According to r2SCAN+SOC, neutral antisite silver on the copper sublattice (AgCu) in AgCu2Pd3 (space group P4/mmm, No. 123) (24-atom supercell, referenced to the pure elements) has a formation enthalpy of 0.52 eV.
According to r2SCAN-L, a neutral native tantalum interstitial (Ta_i) in NbSi2TaY2 (space group P-4m2, No. 115) (24-atom supercell, referenced to the pure elements) (remark: doubtful: it includes the strain energy of another functional's geometry) has a formation enthalpy of 4.75 eV.
At the DFT-r2SCAN level, a neutral Sn vacancy (site 2 of 2) in CaSn4Se5 (space group Immm) (30-atom cell, from the pure elements) shows a formation enthalpy of 0.62 eV.
At the DFT-r2SCAN level, a neutral iridium vacancy defect (VIr) in AlCuIrPt (space group F-43m, No. 216) (32-atom supercell, referenced to the pure elements) shows a formation enthalpy of 0.55 eV.
According to r2SCAN+SOC, neutral antisite copper on the aluminum sublattice (CuAl) in Al2CuRh (space group Fm-3m, No. 225) (32-atom supercell, referenced to the pure elements) (remark: doubtful) has a formation enthalpy of 0.91 eV.
At the DFT (LDA) level, a neutral antimony vacancy defect (VSb) (next to 2 Al and 2 In) in ordered In0.75Al0.25Sb (space group Amm2, No. 38) (32-atom supercell, referenced to the pure elements) (remark: doubtful: it includes the strain energy of another functional's geometry) shows a formation enthalpy of 2.96 eV.
At the DFT (LDA) level, a neutral lead vacancy defect (VPb) (site 1 of 3) in Cd3Pb3S4Se2 (space group Cm, No. 8) (36-atom supercell, referenced to the pure elements) shows a formation enthalpy of 2.06 eV.
At the DFT-r2SCAN level, a neutral Ge-on-Ga antisite in V5GaGe2 (space group C2/c) (32-atom cell, from the pure elements) shows a formation enthalpy of -0.30 eV.
At the vdW-DF3-opt1 level, a neutral tellurium vacancy defect (VTe) (next to 2 Cd and 2 Mg) in Cd3Mg3Se4Te2 (space group P1, No. 1) (24-atom supercell, referenced to the pure elements) (remark: doubtful: it includes the strain energy of another functional's geometry) shows a formation enthalpy of 2.37 eV.
According to DFT-PBEsol, the neutral oxygen interstitial (O_i) in magnesium indium selenide (space group P-42m, No. 111) (28-atom supercell, referenced to the pure elements) has a formation enthalpy of -0.71 eV.
At the MS1 level, a neutral selenium vacancy defect (VSe) in LaPSe (space group Pnma, No. 62) (24-atom supercell, referenced to the pure elements) (remark: doubtful: it includes the strain energy of another functional's geometry) shows a formation enthalpy of 2.80 eV.
At the DFT-HSE06 level, a neutral barium vacancy defect (VBa) (9-fold site) in Ba3S7Ti2 (space group I4/mmm, No. 139) (24-atom supercell, referenced to the pure elements) (remark: doubtful: it includes the strain energy of another functional's geometry) shows a formation enthalpy of 7.51 eV.
At the r2SCAN+rVV10 level, a neutral lanthanum vacancy defect (VLa) in LaMg2Zn4 (space group I4/mmm, No. 139) (28-atom supercell, referenced to the pure elements) shows a formation enthalpy of 2.15 eV.
According to DFT-PBEsol, a neutral aluminum vacancy defect (VAl) (9-fold site) in Al5NiSc3 (space group P31m, No. 157) (27-atom supercell, referenced to the pure elements) has a formation enthalpy of 1.68 eV.
At the DFT-PBEsol level, a neutral arsenic vacancy defect (VAs) (site 1 of 6) in ordered GaP0.25As0.75 (space group P3m1, No. 156) (48-atom supercell, referenced to the pure elements) (remark: doubtful) shows a formation enthalpy of 3.03 eV.
At the DFT-PBEsol level, a neutral indium vacancy defect (VIn) in AgIn2Nb (space group P4/mmm, No. 123) (32-atom supercell, referenced to the pure elements) shows a formation enthalpy of 1.59 eV.
At the PET-OMAD-S (machine-learned potential) level, a neutral In vacancy (site 2 of 2) in In3GaAl2Sb6 (space group P2) (24-atom cell, from the pure elements) shows a formation enthalpy of 2.21 eV.
According to SOGGA11, a neutral native zinc interstitial (Zn_i) in O6Pd3Zn (space group Cmmm, No. 65) (40-atom supercell, referenced to the pure elements) (remark: doubtful: it includes the strain energy of another functional's geometry) has a formation enthalpy of 1.66 eV.
At the DFT-PBEsol level, the neutral oxygen interstitial (O_i) in CHf4N4Nb (space group Cm, No. 8) (30-atom supercell, referenced to the pure elements) shows a formation enthalpy of -0.13 eV.
According to DFT-PBEsol, a neutral Cd-on-Zn antisite (site 3 of 3) in MgCdZn3O5 (space group Cm) (30-atom cell, from the pure elements) has a formation enthalpy of 1.09 eV.
According to PET-OMat-S+D3(BJ) (machine-learned potential), a neutral bromine vacancy defect (VBr) in bromine monochloride (space group Cmcm, No. 63) (supercell of 32 atoms, under bromine-rich conditions) has a formation enthalpy of 0.93 eV.
At the PET-MAD-S 1.6 (machine-learned potential) level, a neutral titanium vacancy defect (VTi) (next to 8 Ti and 4 Zn) in Ti4Zn (space group I4/mmm, No. 139) (supercell of 25 atoms, under titanium-rich conditions) (remark: doubtful: it relaxed to a cell whose proportions differ from the given one's by over 8%) shows a formation enthalpy of 1.85 eV.
At the r2SCAN+SOC level, neutral antisite gold on the tin sublattice (AuSn) (8-fold site) in Au8Ca3Sn3 (space group P-1, No. 2) (28-atom supercell, referenced to the pure elements) (remark: doubtful: it includes the strain energy of another functional's geometry) shows a formation enthalpy of 0.22 eV.
According to MACE-MPA-0 (machine-learned potential), a neutral iron vacancy defect (VFe) (site 1 of 6) in Fe14MnZn (space group Cmmm, No. 65) (32-atom supercell, referenced to the pure elements) has a formation enthalpy of 2.18 eV.
According to DFT (LDA), the neutral hydrogen interstitial (H_i) in ordered Si0.5Sn0.5 (space group Fmmm, No. 69) (supercell of 32 atoms, under tin-rich conditions) (remark: doubtful: it includes the strain energy of another functional's geometry) has a formation enthalpy of 0.34 eV.
According to DFT-PBEsol, a neutral arsenic vacancy defect (VAs) (site 1 of 3) in As3In4N (space group P2_1, No. 4) (32-atom supercell, referenced to the pure elements) has a formation enthalpy of 1.01 eV.
At the TM level, a neutral potassium vacancy defect (VK) in CuH2K (space group I-42d, No. 122) (32-atom supercell, referenced to the pure elements) (remark: doubtful: it includes the strain energy of another functional's geometry) shows a formation enthalpy of 1.53 eV.
According to DFT (LDA), a neutral Se-on-Te antisite (3-fold site) in Te2Se (space group R3m) (48-atom cell, Te-rich) (remark: doubtful: it includes the strain energy of another functional's geometry) has a formation enthalpy of -0.16 eV.
At the DFT-r2SCAN level, a neutral Ge vacancy in KGeH3 (space group Pmn21) (40-atom cell, from the pure elements) (remark: doubtful: it includes the strain energy of another functional's geometry) shows a formation enthalpy of 1.08 eV.
According to DFT-PBEsol, neutral antisite lanthanum on the indium sublattice (LaIn) in CsCl-type InLa (supercell of 32 atoms, under indium-rich conditions) (remark: doubtful) has a formation enthalpy of 2.35 eV.
At the PET-MAD-S 1.6 (machine-learned potential) level, neutral antisite silicon on the vanadium sublattice (Si_V) (site 1 of 5) in NiSi3V12 (space group Pmmm, No. 47) (32-atom supercell, referenced to the pure elements) shows a formation enthalpy of -0.54 eV.
According to DFT-r2SCAN, neutral antisite platinum on the gallium sublattice (PtGa) in GaNiPt2 (space group P4/mmm, No. 123) (32-atom supercell, referenced to the pure elements) has a formation enthalpy of 1.33 eV.